{"formula": "ZnMn3O7", "sg": "R-3", "xc": "r2SCAN+U+rVV10 shifted to the HSE06 gap", "refractive index at 589 nm (E ⊥ c)": 2.60, "refractive index n_c at 589 nm": 2.24}
{"formula": "In2S3", "sg": "Cmc21", "xc": "r2SCAN+rVV10 shifted to the HSE06 gap", "n_a(589 nm)": 2.68, "n_b(589 nm)": 2.65, "refractive index n_c at 589 nm": 2.76, "experiment": "In2S3 (γ, P-3m1): refractive index 3.06 (300 K, As-doped), refractive index 2.84 (300 K, Sb-doped)"}
{"formula": "NaTlRuF6", "sg": "P312", "xc": "r2SCAN shifted to the HSE06 gap", "refractive index at 589 nm (E ⊥ c)": 1.64, "refractive index n_c at 589 nm": 1.66}
{"formula": "Rb3Ce2NdSe6", "sg": "C2/m", "xc": "r2SCAN+rVV10 shifted to the HSE06 gap", "refractive index at 589 nm normal to the ab plane": 2.05, "n_a(589 nm)": 2.16, "n_b(589 nm)": 2.16}
{"formula": "Zn2GaCr3Se8", "sg": "R-3m", "xc": "r2SCAN shifted to the HSE06 gap", "refractive index at 589 nm (E ⊥ c)": 3.89, "refractive index n_c at 589 nm": 4.01}
{"formula": "Rb2Tl2S3", "sg": "C2/m", "xc": "r2SCAN+rVV10 shifted to the HSE06 gap", "index of refraction at 589 nm along a principal axis tilted 53° from a": 1.52, "principal index of refraction at λ = 589 nm with vibration direction 29° from c": 2.36, "n_b(589 nm)": 2.49}
{"formula": "antimony trisulfide", "sg": "P-1", "xc": "r2SCAN+rVV10 shifted to the HSE06 gap", "principal index of refraction at λ = 589 nm with vibration direction 47° from c": 2.91, "index of refraction at 589 nm along a principal axis tilted 46° from a": 2.94, "principal index of refraction at λ = 589 nm with vibration direction 45° from c": 2.99}
{"formula": "Cs2Cu2P6O18·8H2O", "sg": "P-1", "xc": "r2SCAN shifted to the HSE06 gap", "RI at 589 nm (vibration direction 46° from b)": 1.49, "refractive index n_c at 589 nm": 1.50, "index of refraction at 589 nm along a principal axis tilted 27° from a": 1.53}
{"formula": "gruzdevite (Cu6Hg3Sb4S12)", "xc": "r2SCAN shifted to the HSE06 gap", "refractive index at 589 nm (E ⊥ c)": 3.82, "refractive index n_c at 589 nm": 4.05}
{"formula": "La3WO6(BO3)", "sg": "P6_3", "xc": "r2SCAN shifted to the HSE06 gap", "refractive index at 589 nm (E ⊥ c)": 2.05, "refractive index n_c at 589 nm": 2.09}
{"formula": "Rb3Rh2H9", "sg": "P6_3/mmc", "xc": "r2SCAN shifted to the HSE06 gap", "refractive index at 589 nm (E ⊥ c)": 1.75, "refractive index n_c at 589 nm": 1.97}
{"formula": "CsHgAsO4", "sg": "P21/m", "xc": "r2SCAN shifted to the HSE06 gap", "principal index of refraction at λ = 589 nm with vibration direction 38° from c": 1.78, "n_b(589 nm)": 1.81, "index of refraction at 589 nm along a principal axis tilted 21° from a": 1.90}
{"formula": "LiPbClF2", "sg": "Cmcm", "xc": "r2SCAN shifted to the HSE06 gap+SOC", "n_a(589 nm)": 1.95, "n_b(589 nm)": 1.84, "refractive index n_c at 589 nm": 1.92}
{"formula": "Ce3BiO4Cl4", "sg": "Pmm2", "xc": "r2SCAN+U shifted to the HSE06 gap", "n_a(589 nm)": 2.05, "n_b(589 nm)": 2.05, "refractive index n_c at 589 nm": 2.00}
{"formula": "AuSe6Cl2", "sg": "P-1", "xc": "r2SCAN+rVV10 shifted to the HSE06 gap", "index of refraction at 589 nm along a principal axis tilted 17° from a": 2.33, "principal index of refraction at λ = 589 nm with vibration direction 24° from c": 3.03, "RI at 589 nm (vibration direction 45° from b)": 3.15}
{"formula": "K2Tl2Se2S", "sg": "C2/m", "xc": "r2SCAN shifted to the HSE06 gap+SOC", "index of refraction at 589 nm along a principal axis tilted 50° from a": 0.41, "principal index of refraction at λ = 589 nm with vibration direction 21° from c": 2.49, "n_b(589 nm)": 3.17}
{"formula": "CsK2BiCl6", "sg": "C2/c", "xc": "r2SCAN+rVV10 shifted to the HSE06 gap", "principal index of refraction at λ = 589 nm with vibration direction 8° from c": 1.84, "n_b(589 nm)": 1.84, "refractive index n for 589 nm light polarised nearly normal to the b–c plane": 1.86}
{"formula": "KPb2AcCl8", "sg": "Pmmm", "xc": "r2SCAN+rVV10 shifted to the HSE06 gap", "n_a(589 nm)": 1.95, "n_b(589 nm)": 1.96, "refractive index n_c at 589 nm": 1.96}
{"formula": "La2HfSe5", "sg": "Pnma", "xc": "r2SCAN shifted to the HSE06 gap", "n_a(589 nm)": 3.34, "n_b(589 nm)": 3.62, "refractive index n_c at 589 nm": 3.37}
{"formula": "C22H24Er2O16", "sg": "P-1", "xc": "r2SCAN+rVV10 shifted to the HSE06 gap", "index of refraction at 589 nm along a principal axis tilted 12° from a": 1.58, "RI at 589 nm (vibration direction 30° from b)": 1.82, "principal index of refraction at λ = 589 nm with vibration direction 36° from c": 1.84}
{"formula": "C18H14N2O4Zn", "sg": "C2/c", "xc": "r2SCAN+rVV10 shifted to the HSE06 gap", "refractive index n_c at 589 nm": 1.57, "n_b(589 nm)": 1.82, "RI (589 nm, ⊥ bc plane)": 1.84}
{"formula": "TaSb3O8", "sg": "P1", "xc": "r2SCAN shifted to the HSE06 gap", "n_a(589 nm)": 2.20, "principal index of refraction at λ = 589 nm with vibration direction 3° from c": 2.28, "index of refraction at 589 nm for light polarized almost perpendicular to the ac-plane": 2.32}
{"formula": "C12H8Cl2N2", "sg": "P2_1/c", "xc": "r2SCAN+rVV10 shifted to the HSE06 gap", "n_b(589 nm)": 1.64, "principal index of refraction at λ = 589 nm with vibration direction 30° from c": 1.92, "index of refraction at 589 nm along a principal axis tilted 14° from a": 2.44}
{"formula": "CsRbTcI6", "sg": "P312", "xc": "r2SCAN+rVV10 shifted to the HSE06 gap", "refractive index at 589 nm (E ⊥ c)": 2.33, "refractive index n_c at 589 nm": 2.66}